Calculated properties

r²SCAN run on BeB2C (space group R-3m) finished: average volume per atom = 8.0 Å³/atom
r²SCAN+rVV10 run on NiZrSe2 (space group P3m1) finished: average volume per atom = 19.3 Å³/atom
r²SCAN run on PbBrCl (space group Pnma) finished: average volume per atom = 28.1 Å³/atom
r²SCAN+rVV10 run on ScGaOBr2 (space group Cmcm) finished: average volume per atom = 23.8 Å³/atom